Task: estimate the MACE-MPA-0 (machine-learned potential) result for LiZrNO (P-6m2) (remark: without LO-TO splitting).
Answer: highest zone-center phonon frequency 539 cm-1

Q: What does PBEsol give for In3AlP3As (R3m) (on the lattice of In3AlP3Sb) (remark: without LO-TO splitting)?
A: The highest zone-center phonon frequency is 356 cm-1.